A Cl atom (in Cl2Ti; bonded to Ti; accepting an H bond from O; one of 2 alike) of the adsorbed product of the step O-H* + O-TiCl3* → (O)2TiCl2* + HCl (earlier: TiCl4 binds at O-H and loses Cl as HCl) on hydroxylated anatase TiO2(001) surface (4.7 terminal OH/nm²) (at a coverage of 0.78/nm²) was studied in r2SCAN ΔSCF on r2SCAN+rVV10 geometries (remark: not checked against measurements; the real surface's full reconstruction is left out; the product may have lower forms), where its chemical shift ΔEb of the chlorine 2p3/2 binding energy relative to chlorine bonded to titanium in TiCl4 vapour equals -1.60 eV, its initial-state Cl 2p3/2 chemical shift referenced to Ti-bonded Cl in the free TiCl4 molecule equals -0.56 eV and its Cl 2p3/2 final-state shift (screening part only) vs. Ti-bonded Cl in TiCl4(g) equals -1.04 eV.
Within PBEsol + Landauer transport, Al at the Σ3 (111) symmetric tilt boundary about [1-10] in bcc Mo (substitutional (Mo replaced), solute loading 2.91 atoms per nm²) (remark: the same calculation in r2SCAN missed its lab check on pure metals' clean boundaries; may not be converged) is found to have a change in specific resistance relative to the clean grain boundary of 0.108 fΩ m², an area-specific resistance of 0.881 fΩ m², a R̄ of 52.4 % and a ballistic Landauer conductance per unit area of 0.5953 ×10¹⁵ S/m².
an isolated neutral Be–Rb atom pair (ΔE = E_pair − ΣE_atom, lowest electronic state identified) was studied in scalar-relativistic r2SCAN (remark: not checked against measurements), where its pair potential V(r) at r = 0.8 Å equals 94.38 eV, its pair potential V(r) at r = 0.9 Å equals 64.35 eV, its pair potential V(r) at r = 1 Å equals 43.95 eV, its pair potential V(r) at r = 1.1 Å equals 30.06 eV, its pair potential V(r) at r = 1.2 Å equals 20.70 eV and its pair potential V(r) at r = 1.3 Å equals 14.48 eV.
an O vacancy capturing one H in amorphous In-Ga-O (In:Ga = 3:1) (Fermi level at the conduction-band minimum, relative to ½O2 and ½H2) was studied in r2SCAN (remark: a learned potential made the glass; not checked against measurements), where its standard deviation of the formation energy over sites, charge state +1 equals 0.35 eV.
Within r2SCAN+rVV10, a top Zn atom (originally bonded to 3 O) carrying 2 acac (the surface has 2 H on its O atoms) on clean wurtzite ZnO(10-10) surface (surface unit cell of 1.34 nm²) (remark: a state may be metastable; crowded by its periodic images) is found to have an atomic charge of Zn from Bader analysis of 1.40 e, a combined Bader charge of the ligands of -1.36 e, a distance the Zn atom is displaced outwards of 2.15 Å, a shortest bond length between the Zn atom and the surface of 1.93 Å and a number of bonds still linking the Zn atom to the surface of 1.
polar o-Hf0.5Zr0.5O2 with 6.25% of the cations replaced by Ga and 1.56% of the O sites left vacant as compensation ((001) thin film, in-plane biaxial strain -1%, one Hf15Zr15Ga2O63 quasirandom supercell, homogeneous ferroelectric switching along the Pbcm path in which O²⁻ penetrates the cation planes) was studied in LDA (remark: the same calculation in r2SCAN+rVV10 missed its lab check; real films switch at far lower fields), where its forward intrinsic coercive field (maximum-slope estimate from the switching path) equals 16.7 MV/cm and its ideal coercive field from the steepest point of the switching energy profile, backward equals 15.1 MV/cm.
Within r2SCAN+rVV10, Hf on Ta(100) in pseudomorphic registry (3 ML coverage) is found to have a work function of 4.12 eV, a shortest distance between the first layer and substrate Ta atoms of 2.96 Å, a magnitude of the Hirshfeld spin moment per top-layer atom of 0.43 Bohr magnetons and an Ed − EF of the surface layer of 1.71 eV.
Within r2SCAN+rVV10, single Co atom on freestanding pristine hexagonal bilayer SiO2 (adsorption site, 84-atom periodic sheet) is found to have an E_HOMO vs. vacuum level on the side with the atom of -4.53 eV and a LUMO energy referenced to vacuum at the atom-bearing face of -3.50 eV.
an isolated neutral O–Au atom pair (ΔE = E_pair − ΣE_atom, lowest electronic state identified) was studied in scalar-relativistic r2SCAN (remark: not checked against measurements), where its pair potential V(r) at r = 0.5 Å equals 962.6 eV, its pair potential V(r) at r = 0.6 Å equals 524.9 eV, its pair potential V(r) at r = 0.7 Å equals 295.1 eV, its pair potential V(r) at r = 0.8 Å equals 171.6 eV, its pair potential V(r) at r = 0.9 Å equals 101.8 eV and its pair potential V(r) at r = 1 Å equals 60.29 eV.
A full inhibitor layer of iodoethane (bound by EtI → C2H4* + I* + ½ H2) on bare W(110) (1.48 nm² cell, 2.7 molecules per nm²) was studied in r2SCAN+rVV10 (remark: the first product reacted further), where its ⟨d(C–W)⟩ for bonds to the surface equals 2.34 Å, its mean charge of a molecule's largest adsorbed fragment from Bader analysis equals -0.76 e and its change in cell dipole moment relative to the uninhibited surface, positive with the positive end outward equals 1.00 e Å.
Within r2SCAN+rVV10, bis(acetylacetonato)dioxomolybdenum adsorbed on a full inhibitor layer of acetylacetone (enol) (bound by Hacac + NH2* → C5H7O2* + NH3; 3.4 per nm²) on amorphous Si3N4 with 4.3 NH2 and 4.3 NH per 100 Å² of surface (1.16 nm² surface unit cell) (remark: crowded by its periodic images; one patch of a glass that a learned potential made; the slab has a lower form) is found to have a nearest-neighbour distance from the molecule's H to inhibitor O of 2.40 Å, a h(Mo) of the precursor above the uppermost heavy atom of the unperturbed layer of 1.6 Å and a total Bader charge of the adsorbed molecule of -0.02 e.
Ti(CH3)Cl3(ads) → TiCl3(ads) + CH3(ads) on mixed-terminated (N/Ti) TiN(100) was studied in r2SCAN+rVV10//rev-vdW-DF2 (remark: the same calculation in rev-vdW-DF2 missed its lab check), where its activation energy from the adsorbed reactant equals 1.65 eV and its TS energy vs. gas-phase reactant equals -2.28 eV.
Within PBEsol + Boltzmann transport with electron-phonon scattering, lanthanum diiodide (space group No. 139) (remark: the same calculation in r2SCAN missed its lab check; without dispersion, so weakly bound layers or chains may lie too far apart) is found to have a phonon-limited electrical resistivity along a at 295 K of 19.4 micro-ohm cm, a phonon-limited electrical resistivity along c at 295 K of 268 micro-ohm cm, a phonon-limited ρ (295 K, from direction-averaged σ) of 28.1 micro-ohm cm and an electron mean free path at 295 K, ρλ/ρph of 14.7 nm.
polar orthorhombic (Pca21) HfO2 with Sc on 12.5% of the cation sites and Ta on 12.5% of the cation sites (at zero stress, single quasirandom Hf24Sc4Ta4O64 supercell without domain walls, tensor axes: 1 long axis, 3 along P (P = 0 in fluorite)) was studied in r2SCAN (remark: not checked against measurements), where its d33 piezoelectric coefficient equals -1.5 pm/V, its d31 piezoelectric coefficient equals -5.2 pm/V, its d32 piezoelectric coefficient equals -1.8 pm/V, its d15 piezoelectric coefficient equals -4.5 pm/V, its d24 piezoelectric coefficient equals 6.7 pm/V and its d33,f of a substrate-clamped film along the c axis equals -3.30 pm/V.
MoCl5 adsorbed on a full inhibitor layer of acetylacetone (enol) (bound by Hacac → C5H7O2* + ½ H2; 2.7 per nm²) on bare Co(0001) (1.47 nm² cell) was studied in transition-state theory on rev-vdW-DF2//r2SCAN+rVV10 (remark: not checked against measurements; each molecule is taken to wait as the bound ion; the adsorbed precursor is ionized, so this holds only at about one per cell; the inhibitors move aside, over an unknown barrier; with estimated vibrations), where its activation energy of non-dissociative desorption at 400 °C (Arrhenius) equals 1.03 eV, its 250 °C rate constant for desorption as the intact molecule, as log10(k/s⁻¹) equals 6.9, its 400 °C rate constant for desorption as the intact molecule, as log10(k/s⁻¹) equals 9.1 and its 550 °C rate constant for desorption as the intact molecule, as log10(k/s⁻¹) equals 10.5.
the reaction AlHF2* → AlHF* + F* on Ru(0001) was studied in r2SCAN+rVV10//rev-vdW-DF2 (remark: this method puts whole depositions too far uphill), where its reaction energy for separately adsorbed reactants and products equals 0.86 eV.
adsorbed CH3C on the Al/Rh-terminated (110) surface of RhAl (1.01 nm² surface supercell) was studied in optB88-vdW//rev-vdW-DF2 (remark: not checked against measurements; at best metastable in rev-vdW-DF2; a forced packing, past saturation), where its average formation energy per adsorbed species at 11.9 per square nanometre, relative to CH4 and H2 in the gas phase equals 3.33 eV.
Ge in place of one Ru atom 0.2 Å below the Ru/Si-terminated CsCl-type RuSi(110) surface was studied in r2SCAN+rVV10 on rescaled rev-vdW-DF2 geometries (remark: the same calculation in rev-vdW-DF2 missed its lab check on pure metals), where its Ge-for-Ru substitution energy vs. solid germanium and ruthenium equals 2.01 eV and its segregation energy ΔE_seg referenced to a like site 4.2 Å beneath the surface (negative values favour this site) equals -2.60 eV.
An In atom (bonded to 6 O at 2.09 to 2.32 Å) in amorphous In-Ga-Zn oxide (In:Ga:Zn = 3:1:2) (defect-free, quenched sample 7) was studied in r2SCAN with semicore states (remark: such values missed their lab check, which had only other elements; a learned potential made the glass), where its ¹¹⁵In NQCC (C_Q) equals 247 MHz.
A pair made of a H interstitial defect and a Li-for-Zn substitution (H_i–Li_Zn) in IGZO (space group No. 10) (row-ordered Ga/Zn, q = +1, S = 1/2, approximately C1 symmetry) was studied in r2SCAN on HSE06 geometries, where its sum of Ga atomic spin populations equals -0.02 electrons, its sum of H atomic spin populations equals 0.00 electrons, its sum of In atomic spin populations equals -0.01 electrons, its sum of Li atomic spin populations equals -0.01 electrons, its sum of O atomic spin populations equals 0.98 electrons and its sum of Zn atomic spin populations equals 0.05 electrons.
an isolated neutral Si–Ge atom pair (ΔE = E_pair − ΣE_atom, lowest electronic state identified) was studied in scalar-relativistic LDA (remark: not checked against measurements), where its pair potential V(r) at r = 1.8 Å equals -2.011 eV and its pair potential V(r) at r = 2 Å equals -3.497 eV.
the reaction SiHI* → SiH* + I* on Ni/Si-terminated NiSi(111) was studied in harmonic transition-state theory on rev-vdW-DF2 (remark: this method missed its lab check on barriers), where its decadic logarithm of the forward rate coefficient in s⁻¹ at 200 °C equals 9.3, its decadic logarithm of the forward rate coefficient in s⁻¹ at 300 °C equals 9.9, its decadic logarithm of the forward rate coefficient in s⁻¹ at 400 °C equals 10.3 and its log10 of the site-normalized backward rate constant in s⁻¹ at unit coverages, 300 °C equals 1.8.
Within r2SCAN molecular dynamics, one impact of a neutral 6.8 eV Xe atom on clean Pt(111) (45° off normal, 0 K slab, initial line of flight 1.30 and 0.93 Å from two Pt atoms of the top layer, depth z positive into the slab from the outermost host atom) (remark: one trajectory, not a mean) is found to have a projectile dNN (t = 1.3 fs) of 4.45 Å, a projectile dNN (t = 24 fs) of 3.89 Å, a projectile dNN (t = 44.4 fs) of 3.44 Å, a projectile dNN (t = 64.9 fs) of 3.06 Å, a projectile dNN (t = 85.6 fs) of 2.80 Å and a projectile dNN (t = 107.5 fs) of 2.40 Å.
a Si dangling bond (backed by two O and one Si) near the interface of SiO2 on Si(001) (model 2) (0.9 Å into the amorphous SiO2 from interface 1, total charge 0, reaction: Si-H + H′2 → Si-H′ + HH′) was studied in HISS (remark: one path at one site in one model; the same calculation in HSE06 missed its lab check), where its initial-state energy relative to the isolated neutral passivated site and gas-phase H2 equals 0.09 eV, its relative energy of the transition structure (zero: neutral passivated defect alone + gaseous H2) equals 2.54 eV and its final-state energy relative to the isolated neutral passivated site and gas-phase H2 equals 0.00 eV.
Within LAK, InLuPd (space group No. 189) (remark: not checked against measurements) is found to have a product of bulk resistivity and electron mean free path for current along a, with constant mean free path of 23.5 ×10⁻¹⁶ Ω m², a product of bulk resistivity and electron mean free path for current along c, with constant mean free path of 9.21 ×10⁻¹⁶ Ω m² and an orientation-averaged ρ₀λ figure of merit in the constant-mean-free-path approximation of 15.5 ×10⁻¹⁶ Ω m².
Within optB88-vdW//r2SCAN+rVV10, MoOCl4 adsorbed on a full inhibitor layer of ethanol (bound by EtOH + OH* → C2H5O* + H2O; 5.4 per nm²), less one molecule per cell, on amorphous Al2O3 film surface with an areal OH density of 7.2/nm² (1.11 nm² surface unit cell) (remark: not checked against measurements; one patch of a glass that a learned potential made; the slab has a lower form) is found to have an adsorption energy of the intact molecule, negative when bound of -1.07 eV.
Tetrakis(dimethylamido)zirconium adsorbed on a full inhibitor layer of acetylacetone (enol) (bound by Hacac → C5H7O2* + ½ H2; 2.7 per nm²), less one molecule per cell, on clean Cu(111) (1.48 nm² surface unit cell) was studied in r2SCAN+rVV10 (remark: not checked against measurements; the inhibitors move aside, over an unknown barrier), where its adsorption energy of the intact molecule, negative when bound equals -1.20 eV.
Within r2SCAN, an ordered substitutional alloy with B occupying 1/6 of the Al sites in aluminum nitride (space group No. 186) (wurtzite, charge-neutral Al5BN6 supercell, space group P31m, uniaxial tension along [0001], other stress components relaxed) is found to have a tensile stress (true) at 8.8% extension of 28.1 GPa.
Within a collision-limit estimate on ωB97M-V//PBE0-D3(BJ) with Lindemann falloff, the gas-phase reaction SiBr3I → SiBr3 + I (remark: not checked against measurements) is found to have a decadic logarithm of the maximum rate coefficient in s⁻¹ at 300 °C in 100 Pa of N2 of -9.9.
Within HSE06, an interstitial C atom close to the interface between SiO2 and 4H-SiC(11-20) (interface 1, 0.9 Å inside the a-SiO2, the +2 charge state binding to 1 C and 2 Si, the -2 state to 1 C and 2 Si) (remark: one site in one model; includes a wider rearrangement of the stack; the defect moves or rebonds away from this site; not converged with the cell's size; this method missed its lab check) is found to have a Hubbard U of the defect level, U_eff, with q = -1 as the middle charge state of 0.46 eV.
Within CCSD(T)//ωB97X-D3(BJ), the reaction CHF=CH(g) + e⁻ → CHFC(g) + H⁻(g) (parent molecule: 2-fluorovinyl radical) (remark: not checked against measurements) is found to have a thermochemical threshold at 0 K of 3.28 eV.
polar o-Hf0.5Zr0.5O2 with 6.25% of the cations replaced by Sc and 1.56% of the O sites left vacant as compensation ((111) film, biaxial strain ε = -2%, one quasi-random cation arrangement in a Hf15Zr15Sc2O63 cell) was studied in r2SCAN+rVV10, where its effective coordination number of Sc equals 6.3, its mean bond length at Sc sites equals 2.123 Å, its effective coordination number of Hf equals 6.7, its mean bond length at Hf sites equals 2.115 Å, its effective coordination number of Zr equals 6.7 and its mean bond length at Zr sites equals 2.128 Å.